Calculated properties

| formula | symmetry | case | theory | volume [Å³/atom] |
|---|---|---|---|---|
| Te4As3PSe2 | Cm, No. 8 | - | SCAN+rVV10 | 26 |
| LuAl2Si2 | P-3m1 | -1.6% biaxial strain in the (0001) plane | PBEsol+D3 | 18 |
| La3SbBiAs | C2/c | at 2 GPa | LDA | 31 |
| PdScP | F-43m, No. 216 | - | PET-OMat-S (machine-learned potential) | 18 |
| Na4H2O2BrCl | Pm, No. 6 | - | PBEsol | 16 |
| ZnIrY | Cmcm, No. 63 | - | PBEsol | 18 |
| Zn2CdBe2S5 | R3m, No. 160 | at 12 GPa | mBEEF | 16 |
| Al8NiNb2 | P4/mmm, No. 123 | - | r2SCAN+SOC | 15 |
| B2PSb | R3m, No. 160 | +1% uniaxial strain along [11-20] | optB88-vdW | 15 |
| Ga2Ru | Fddd, No. 70 | at 6 GPa | r²SCAN | 14 |
| In2ScLuN4 | Cmmm, No. 65 | - | PBEsol | 12 |
| Ba2Ru2RhAuB4 | C222 | - | PBEsol | 17 |
| Ge4C | R3m | +2% biaxial strain in the (0001) plane | PET-OMat-S (machine-learned potential) | 20 |
| GaPd5Zr | P4/mmm, No. 123 | - | PBEsol | 16 |
| PdPtCa2 | Fm-3m, No. 225 | - | r²SCAN | 21 |
| GaB3N3As | R3m, No. 160 | - | HISS+SOC | 9 |